Calculated properties

* trigonal Hf<sub>3</sub>SSe<sub>2</sub>Te<sub>3</sub> (space group P3m1, #156), -3% biaxial strain in the (0001) plane: MS-B86bl density of states within about 0.2 eV of the Fermi level 0.256 states/eV per atom
* orthorhombic Sr<sub>2</sub>CdSb<sub>2</sub> (space group Cmc2<sub>1</sub>, #36): SevenNet-0 (machine-learned potential) highest zone-centre vibration of the computed cell 123.5 cm⁻¹
* cubic TaRhCoCu (space group F-43m, #216): PET-OMat-S (machine-learned potential) lowest optical phonon at the zone centre (negative if imaginary) 158.8 cm⁻¹
* trigonal Rh<sub>3</sub>P<sub>3</sub>I<sub>5</sub>Br (space group P31m, #157): HSE06+D3(BJ) formation energy -0.67 eV/atom
* tetragonal vanadium disulfide (space group P4<sub>2</sub>/mnm, #136): HSE06 volume 16.9 Å³/atom
* CsYSnCl6 (space group P312), -0.75% biaxial strain in the (0001) plane: PBEsol calculated smallest direct gap 3.902 eV
* orthorhombic CsRbNa<sub>2</sub>Ti<sub>2</sub>O<sub>6</sub> (space group Amm2, #38), +3.6% uniaxial strain along [100], other dimensions held: r²SCAN mean distance to the nearest neighbour 2.139 Å, shortest distance from Cs to its first shell of neighbours 2.969 Å, longest distance from Cs to its first shell of neighbours 3.765 Å
* trigonal BAl<sub>3</sub>N<sub>2</sub>P<sub>2</sub> (space group P3m1, #156): HISS calculated band gap 0.00 eV
* K2HfBr6 (space group C2/m): HSE06 (remark: doubtful) mean electron effective mass 1.65 m_e
* monoclinic Cs<sub>2</sub>Li<sub>3</sub>At<sub>5</sub> (space group C2/m, #12): r²SCAN mean electron effective mass 0.26 m_e
* ZrGeS3Se (space group #36): vdW-DF3-opt1 volume 22.0 Å³/atom
* rhombohedral Sc<sub>2</sub>SeS (space group R-3m, #166): HSE06 density of states within about 0.2 eV of the Fermi level 0.358 states/eV per atom, mean Fermi velocity 4.680 10⁵ m/s, energy relative to the R3m structure 23.89 meV/atom
* In2S2BrI (space group Pmm2): r²SCAN0 calculated band gap 3.28 eV
* trigonal CsLiTeCl<sub>6</sub> (space group P312, #149): r²SCAN volume 33.6 Å³/atom
* monoclinic CoSn (space group P2<sub>1</sub>/m, #11): PBEsol (remark: doubtful: it relaxed to a cell whose proportions differ from the given one's by over 8%; without LO-TO splitting) highest zone-center phonon frequency 273 cm-1
* tetragonal IrPt<sub>3</sub> (space group P4/mmm, #123): N12-SX calculated band gap 0.00 eV
* Nb3Rh (space group Pm-3n): SCAN density of states within about 0.4 eV of the Fermi level 0.774 states/eV per atom
* CaTaNO2 (space group P4mm): SevenNet-0+D3(BJ) (machine-learned potential) (remark: doubtful: it relaxed to a cell whose proportions differ from the given one's by over 8%; without LO-TO splitting) highest zone-center phonon frequency 727 cm-1
* Mg3Zn4Te7 (space group R3m): PET-OMat-S (machine-learned potential) elastic constant C44 12.81 GPa, Poisson's ratio (Hill average) 0.321, longitudinal speed of sound in a polycrystal 3.601 km/s, transverse speed of sound in a polycrystal 1.851 km/s, elastic Debye temperature 195.1 K
* orthorhombic CuIrSiS<sub>4</sub> (space group Imma, #74): PET-OMat-S (machine-learned potential) shear modulus (Hill average) 57.64 GPa, Young's modulus (Hill average) 145.6 GPa, Poisson's ratio (Hill average) 0.262, longitudinal speed of sound in a polycrystal 5.577 km/s, transverse speed of sound in a polycrystal 3.165 km/s, elastic Debye temperature 407.6 K
* SrZnWO5 (space group C2/c): HISS bulk modulus 114 GPa
* β-diniobium nitride (space group P-31m, #162): PBEsol volume 13.2 Å³/atom
* CdZn4Se3Te2 (space group R3m): PET-MAD-S 1.6 (machine-learned potential) volume 26.1 Å³/atom
* monoclinic BaGe<sub>2</sub>Br<sub>6</sub> (space group C2/m, #12): HSE06 calculated band gap 3.11 eV